Crystal	System	Theory	Remark	O K-edge XANES onset energy at σ = 0.25 Mb [eV]	Center of mass of the O K-edge XAS spectrum between 528 and 548 eV [eV]	Energy position of peak 1 of 2 in the O K-edge X-ray absorption near-edge structure [eV]	O K-edge absorption peak energy (2nd of 2 peaks) [eV]
amorphous oxide of In and Ga in the atomic ratio 1:5	O atom (neighbours Ga at 1.87 Å (which has 4 O), Ga at 1.88 Å (4 O), Ga at 1.97 Å (4 O); 1.99 Å from the defect) at an O vacancy (charge +2; the missing O was bonded to 1 In and 2 Ga; nearest metals Ga at 2.1 Å, Ga at 2.3 Å, In at 2.4 Å, Ga at 3.1 Å and Ga at 3.2 Å), spectral broadening 1 eV, measured ZnO peak used as the energy calibration standard	LAK with a full core hole on r2SCAN geometries	such values missed their lab check; a learned potential made the glass; includes a lasting rearrangement of the glass	532.88	538.98	534.6	539.7